Simulation summary

At the HSE06 hybrid DFT level, trigonal Br2Mg2S (space group P-3m1) shows a computed min. direct gap of 5.22 eV and a computed electronic band gap E_g with SOC included of 4.88 eV.

At the HSE06 hybrid DFT level, orthorhombic O2Rb2 (space group Immm) shows a computed min. direct gap of 3.47 eV and a computed electronic band gap E_g with SOC included of 3.39 eV.

According to HSE06 hybrid DFT, Rb3TlS3 (space group C2/m) has a computed min. direct gap of 2.86 eV, a computed electronic band gap E_g with SOC included of 2.85 eV and a computed minimum direct band gap with spin-orbit coupling of 2.85 eV.

According to HSE06 hybrid DFT, columbite-type Nb2NiO6 has a computed min. direct gap of 4.46 eV. Experiment gives it a band gap of 2.2 eV (columbite-type orthorhombic).